Simulation summary

At the HSE06 level, Sb substituting for S (site 1 of 2) in SrCa5S6 (space group C2/m) (1 in 18) shows a theoretical widest gap near the Fermi level of 1.320 eV, a theoretical gap between filled and empty levels of 0.706 eV, a net spin moment of the cell of 1 μB and a largest spin moment on one atom of 0.474 μB.

At the r2SCAN level, the (001) surface of MnAu2Ag6 (space group C2/m) (18.1 Å film) shows a theoretical band gap of 0.0 eV.

At the HSE06 level, Sn substituting for Ge (5-fold site) in LaCoGe3 (space group I4mm) (1 in 15) shows a substitution energy of 0.6 eV.

According to HSE06, Cs2Zn2STe2 (space group No. 12) has a volume of 35 Å³ per atom.